Computed values

Within DFT-PBEsol, D022 VPd$_{3}$ is found to have a magnetic moment of 0.09 μB/atom.